DFT results

When Al2Tl2SSe3 in P3m1 is calculated with optPBE-vdW, the lowest optical phonon at the zone centre (negative if imaginary) is 30.77 cm⁻¹.
When TlAl3P4 in P3m1 is calculated with HSE06, the lowest optical phonon at the zone centre (negative if imaginary) is 50.41 cm⁻¹.
We ran r2SCAN+SOC on TaMoW2 in P2/m and found that its volume is 16.3 Å³ per atom.
When Ti3PtS4Se2Te2 in P1 is calculated with r2SCAN+D3(BJ), the bulk modulus is 34 GPa.
When HgTe in F-43m (-0.5% uniaxial deformation along [110]) is calculated with PET-MAD-S 1.6 (machine-learned potential), the energy relative to the unstrained cell is 0.082 meV/atom and the uniaxial stress, positive in tension is -0.181 GPa.
When TiNiCoAl in F-43m (under 8 GPa) is calculated with HSE06, the density of states within about 0.2 eV of the Fermi level is 0.623 states/eV per atom and the mean Fermi velocity is 3.773 10⁵ m/s.
We ran SevenNet-0 (machine-learned potential) on NbRu3 in I4/mmm and found that its volume is 15.0 Å³ per atom.
We ran r2SCAN+D3(BJ) on CoAsO4 in C2/m (+1.2% biaxial strain parallel to (100)) and found that its lattice constant a is 10.18 Å, its lattice constant b is 2.858 Å, its lattice constant c is 4.897 Å, its density is 5.236 g/cm³, its mean distance to the nearest neighbour is 1.859 Å and its shortest distance from As to its first shell of neighbours is 1.816 Å.
We ran MS-PBEl on CoIr3Sb4Se4 in R3 and found that its hole mass (harmonic mean over directions) is 0.356 m_e.
We ran WC on Ca2SrI6 in P-62m and found that its volume is 34.7 Å³ per atom.
We ran vdW-DF2 on Li2TiF6 in P-31m and found that its bulk modulus is 65 GPa.
We ran GFN1-xTB (tight binding) on In2Ga2As3Sb in P3m1 (under 0.5 GPa) and found that its volume is 26.4 Å³ per atom.
We ran B3LYP on ordered CdS0.5Se0.5 in P-4m2 (+1.5% biaxial strain parallel to (110)) and found that its computed band gap is 1.81 eV.
When Pt5Li in P4/mmm is calculated with HSE06, the formation energy is -0.18 eV per atom.
We ran r2SCAN on RhScBr6 in C2 and found that its computed smallest direct gap is 1.965 eV.
When Sr2RuBO6 in Fm-3m is calculated with HSE06 (remark: not the ground state), the computed band gap is 1.45 eV.